Calculated properties

an O vacancy holding one H in amorphous InGaZnO4, mean over sites; HSE06 (relaxed in HSE06) (remark: a learned potential made the glass; not checked against measurements; the RPA puts such levels lower in energy; leaves out sites that trap nothing, so probably too deep for the whole film; some of its traps are shallow in r2SCAN, and may ionise in a larger cell); (+1/-1) CTL below the CBM: -0.77 eV; E$_{c}$ − E(+1/-1), both charge states taken after any downhill hop: -0.84 eV